First-principles data

W in place of one Si atom in the top plane of the Ni/Si-terminated NiSi(010) surface, axes b < a < c
functional: r2SCAN+rVV10 on rescaled rev-vdW-DF2 geometries
remark: the same calculation in rev-vdW-DF2 missed its lab check on pure metals
substitution energy (W taken from solid W, Si returned to solid Si): 2.95 eV
segregation energy (from the like site 5.0 Å deep, negative if this site is favored): -0.47 eV

single silver atom substituted into the palladium lattice 4.5 Å beneath the (111) face
functional: BEEF-vdW on rescaled rev-vdW-DF2 geometries
remark: the same calculation in rev-vdW-DF2 missed its lab check on pure metals
substitution energy (Ag taken from solid Ag, Pd returned to solid Pd): -0.07 eV

F-doped stepped Ir(211) (one substitutional dopant in the top plane), F does not stay on-site when relaxed
functional: rev-vdW-DF2
remark: this method missed its lab check on pure metals; metastable, as the impurity lies lower away from the site
substitution energy (F taken from gaseous HF minus ½ H2, Ir returned to solid Ir): 0.28 eV
segregation energy (from the like site 4.6 Å deep, negative if this site is favored): -4.11 eV

C-doped stepped Mo(321) (one dopant atom on the Mo site 4.0 Å below the surface), C does not stay on-site when relaxed
functional: BEEF-vdW on rescaled rev-vdW-DF2 geometries
remark: the same calculation in rev-vdW-DF2 missed its lab check on pure metals
substitution energy (C taken from gaseous CH4 minus 2 H2, Mo returned to solid Mo): 3.89 eV